{"formula": "trigonal Al2NP", "sg": "P3m1, #156", "case": "tin substituting for aluminum (4-fold site), 1 in every 18, with +1% equibiaxial strain parallel to (0001) in the ordered crystal's frame", "xc": "DFT-PBEsol", "lattice constant a [Å]": 3.490, "lattice constant c [Å]": 5.812, "mean distance from the doped site to its nearest neighbour [Å]": 2.143, "change in volume per atom [%]": 1.235}
{"formula": "tetragonal ordered Sr2TiTa0.5Nb0.5O6", "sg": "I4/mmm, #139", "xc": "DFT-PBEsol", "density of states within about 0.4 eV of the Fermi level [states/eV per atom]": 0.203}
{"formula": "tetragonal LiSbTe2 (100) surface", "sg": "P-42_1m, #113", "case": "thickness t = 3.7 Å", "xc": "DFT-r2SCAN", "work function [eV]": 5.04}
{"formula": "tetragonal bismuth oxyselenide (Bi2O2Se)", "sg": "I4/mmm, #139", "case": "(101) slab, thickness t = 3.7 Å", "xc": "LAK", "computed band gap [eV]": 2.01}
{"formula": "rhombohedral InAl2BSb4", "sg": "R3m, #160", "xc": "DFT (LDA)", "computed band gap [eV]": 0.00}
{"formula": "rhombohedral HfZr3C3N", "sg": "R3m, #160", "case": "sodium substituting for hafnium, 1 out of 4", "xc": "DFT-PBEsol", "lattice constant a [Å]": 3.280, "lattice constant c [Å]": 32.13, "mean distance from the doped site to its 6 nearest neighbours [Å]": 2.397, "change in volume per atom [%]": 0.483}
{"formula": "zinc-blende Si0.5Ge0.5", "xc": "AM05", "volume [Å³ per atom]": 21.7}
{"formula": "HfSnSi2O8", "sg": "P-1", "xc": "DFT-PBE", "formation energy [eV per atom]": -2.49}
{"formula": "monoclinic Zn2CdHg3Te6 (010) surface", "sg": "Cm, #8", "case": "thickness t = 13.4 Å", "xc": "DFT (LDA)", "ionization potential [eV]": 5.23}
{"formula": "monoclinic ordered Sn0.25Ge0.75", "sg": "Cc, #9", "xc": "DFT-PBE", "density of states within about 0.4 eV of the Fermi level [states/eV per atom]": 0.225}
{"formula": "monoclinic SnGe2Sb6S3Te9", "sg": "Cm, #8", "case": "neutral tellurium on the antimony site (site 2 of 4), 42-atom supercell", "xc": "r2SCAN+rVV10", "mean outward shift of the defect site's first shell of neighbours [Å]": 0.063, "largest shift of a host atom [Å]": 0.303}
{"formula": "tetragonal ordered Mo0.5W0.5O3", "sg": "P4mm, #99", "xc": "MACE-MPA-0 (machine-learned potential)", "remark": "doubtful: the cell and its end members may not have kept one structure", "energy of mixing from WO3 and MoO3 in the P4/nmm structure [meV/atom]": 6.585}
{"formula": "Al5P2As3", "sg": "R3m", "case": "(11-20) surface, 5.9 Å film", "xc": "DFT-HSE06", "computed band gap [eV]": 1.00}
{"formula": "monoclinic ordered Si0.5Ge2.5N4", "sg": "Pm, #6", "case": "neutral silicon on the germanium site (site 5 of 5), vs. pure elements, 28 atoms/cell", "xc": "DFT-r2SCAN", "formation energy [eV]": -2.46}
{"formula": "epsilon-titanium(II) oxide (10-11) surface", "case": "thickness t = 4.7 Å", "xc": "DFT-r2SCAN", "work function [eV]": 3.33, "lab value": "TiO (phase not stated): work function = 4.7 eV (photoemission spectroscopy)"}
{"formula": "rhombohedral Hf2ZrS6", "sg": "R-3, #148", "case": "sheet, 1-layer", "xc": "r2SCAN+rVV10", "ionization potential [eV]": 6.69}